## Ga3CuIr4La2 (P-4m2, No. 115), neutral Ga on the Ir site (Ga_Ir) (site 1 of 3), 30-atom supercell, referenced to the pure elements
N12 results
remark: doubtful: it includes the strain energy of another functional's geometry
formation energy: 0.54 eV

## PdRb2F2Cl2 (Cmmm, No. 65), neutral native Cl interstitial (Cl_i), 28-atom supercell, referenced to the pure elements
DFT (PBEsol) results
formation energy: 0.34 eV

## Sb2STe2 (Cm), neutral S vacancy (6-fold site), 30-atom cell, from the pure elements
rev-vdW-DF2 results
remark: doubtful
formation energy: 1.96 eV

## TiSc4As5 (I4/m, No. 87), neutral As vacancy (V_As) (next to 4 Sc and 2 Ti), 40-atom supercell, referenced to the pure elements
MACE-MPA-0 (machine-learned potential) results
formation energy: 2.69 eV

## Cu4Sr2GeAs3 (P-4m2, No. 115), neutral native As interstitial (As_i), 30-atom supercell, referenced to the pure elements
r2SCAN+SOC results
remark: doubtful: it includes the strain energy of another functional's geometry
formation energy: 2.91 eV

## Ag3Co5 (P2/m, No. 10), neutral Co vacancy (V_Co) (site 2 of 3), Ag-rich case, periodic cell with 32 atoms
SevenNet-l3i5 (machine-learned potential) results
formation energy: 1.96 eV

## ordered In0.25Ga0.75Te0.75S0.25 (P3m1, No. 156), neutral native Te interstitial (Te_i), 32-atom supercell, referenced to the pure elements
MACE-MPA-0 (machine-learned potential) results
remark: doubtful: it includes the strain energy of another functional's geometry
formation energy: 2.03 eV

## ordered AlP0.125As0.875 (R3, No. 146), neutral native P interstitial (P_i), 64-atom supercell, referenced to the pure elements
r2SCAN meta-GGA results
formation energy: 2.40 eV